First-principles data

[r2SCAN] orthorhombic Ti5Mo3 intermetallic (Pmm2): formation energy from the elements = 0.0 eV/atom
[r²SCAN+rVV10] orthorhombic KGa3 intermetallic (F222), Ge atom occupying a Ga lattice site (4-fold site), 1 out of 18 (remark: doubtful: it includes the strain energy of another functional's geometry): ΔE_sub = 0.6 eV